{"compound": "anatase TiO2 supercell of 16 formula units with 1 Ti replaced by In and 1 H added interstitially", "system": "zero-stress geometry in Pm, lowest-energy atomic arrangement found, directions of the perfect anatase cell, taking a ≤ b", "method": "r2SCAN+rVV10", "remark": "this method missed its lab check; the cell is polar, so this may be a frozen ferroelectric's response", "soft-mode frequency along a [cm-1]": 46, "soft-mode frequency along b [cm-1]": 236, "soft-mode frequency along c [cm-1]": 309, "soft-mode share of the ionic permittivity along a": 0.38, "soft-mode share of the ionic permittivity along b": 0.50, "soft-mode share of the ionic permittivity along c": 0.16}
{"compound": "Nb2N (niobium nitride)", "space_group": "P-31m, no. 162", "system": "carbon hopping between interstitial positions, ground state C_N with the N atom pushed out, fast direction lying in (001), p(CH4) = p(H2) = 1 bar, infinite dilution, compound formation suppressed", "method": "RPBE + harmonic transition-state theory on rescaled r2SCAN geometries and vibrations", "remark": "not checked against measurements; the lowest interstitial has a host atom off its site, which may take a high barrier to reach; in the undisturbed crystal it would dissolve less, bind to vacancies more strongly and perhaps move faster; reaching this path from the most stable site may cost more", "log10 of the permeability in atoms/(m s) (100 °C)": -21.2}
{"compound": "amorphous Ga-Zn oxide (Ga:Zn = 2:1)", "system": "O atom (bonded to 2 Ga and 1 Zn; 3.14 Å from the defect) at an O vacancy (charge 0; the missing O was bonded to 3 Ga; nearest metals Ga at 1.5 Å, Ga at 1.9 Å, Ga at 2.2 Å, Ga at 3.1 Å and Zn at 3.4 Å)", "method": "DFT (r2SCAN)", "remark": "not checked against measurements; a learned potential made the glass; includes a lasting rearrangement of the glass; with the core hole its sign may differ", "initial-state O 1s binding-energy shift (relative to its element's mean in the defect-free film) [eV]": 0.23, "initial-state O 1s binding-energy shift (relative to the same atom without the defect) [eV]": 0.02}
{"compound": "tausonite (SrTiO3)", "system": "Y_{Ti}", "method": "hybrid DFT (HSE06)", "remark": "the host's gap is unsure; not checked against measurements", "transition level above valence band (+1/-1) [eV]": 0.61, "transition level below conduction band (+1/-1) [eV]": 2.72}